DFT (PBEsol) gives Al2 Mg1 Te4 (space group No. 5) (remark: doubtful) a mean electron mass of 0.40 m_e.
DFT (r2SCAN) predicts that a neutral vacancy on the Ag sublattice in Ag4 Au1 In7 (space group No. 38) (24 atoms per supercell) has a density of states within about 0.4 eV of the Fermi level of 0.375 states/eV per atom.
DFT (r2SCAN) gives a substitutional Al impurity at the Mn site in Mn2 O7 P1 V1 (space group No. 8) (on 1 of 8 sublattice sites) a lattice constant a of 6.425 Å, a lattice constant b of 8.470 Å, a lattice constant c of 4.806 Å, a mean distance from the doped site to its 6 nearest neighbours of 1.976 Å and a change in volume per atom of -1.604 %.
DFT (PBEsol) predicts that As4 Ba2 Mg2 Sr1 (space group No. 12) has an energy of mixing from Ba3Mg2As4 and Sr3Mg2As4 in the C2/m structure of -11.32 meV/atom.
DFT (r2SCAN) gives TiNb2WCo2 (space group I4mm) (remark: doubtful: the cell and its end members may not have kept one structure) an energy of mixing from Ti3WCo2 and Nb3WCo2 in the P4/mmm structure of 96.54 meV/atom.
OFR2 predicts that Al1 Au2 Ba1 Ga1(100) (space group No. 129) (film thickness 9.2 Å) (remark: doubtful: it includes the strain energy of another functional's geometry) has a surface energy of 0.81 J/m2.
DFT (PBEsol) predicts that a substitutional Zn impurity at the Ga site (site 3 of 5) in Ga5 In2 P3 Sb4 (space group No. 1) (on 1 of 15 sublattice sites) has a substitution energy of 0.38 eV.
optPBE-vdW predicts that La substituting for Np in NpH3 (space group P-3m1) (1 in 12) has a density of states within about 0.4 eV of the Fermi level of 0.844 states/eV per atom, a spin polarisation near the Fermi level of 8.40 %, a net spin moment of the cell of 3.813 μB and a largest spin moment on one atom of 3.533 μB.
DFT (r2SCAN) gives a neutral interstitial H atom in Ge1 La1 Ru1 (space group No. 129) (24 atoms per supercell) a largest shift of a host atom of 0.100 Å.
DFT (r2SCAN) predicts that a substitutional La impurity at the Hf site (4-fold site) in Ge2 Hf3 (space group No. 127) (on 1 of 18 sublattice sites) has a density of states within about 0.4 eV of the Fermi level of 0.602 states/eV per atom.
DFT (PBEsol) gives Au8 V1(110) (space group No. 139) (film thickness 12.3 Å) (remark: not the ground state) a work function of 5.01 eV.
DFT (PBEsol) predicts that a substitutional Pd impurity at the Ni site in Ni1 Ti2 (space group No. 227) (on 1 of 8 sublattice sites) has a density of states within about 0.4 eV of the Fermi level of 1.454 states/eV per atom.
PBEsol+D3 predicts that Al1 Na1 Se2(110) (space group No. 122) (film thickness 9.4 Å) has a computed smallest direct gap of 2.805 eV.
r2SCAN+D3(BJ)-ATM predicts that Hf1 Mo4 N4 Ti3 (space group No. 107) has a computed band gap of 0.00 eV.
DFT (LDA) gives Hf2 Ni1 Pt1 Si2(11-20) (space group No. 160) (film thickness 6.3 Å) (remark: doubtful: it includes the strain energy of another functional's geometry) a surface energy of 2.46 J/m2.
DFT (PBEsol) predicts that a substitutional Mn impurity at the Bi site in Au6 Bi1 Sn2 (space group No. 15) (on 1 of 4 sublattice sites) has a density of states within about 0.4 eV of the Fermi level of 0.384 states/eV per atom, a spin polarisation near the Fermi level of -2.03 %, a net spin moment of the cell of 4.167 μB and a largest spin moment on one atom of 4.153 μB.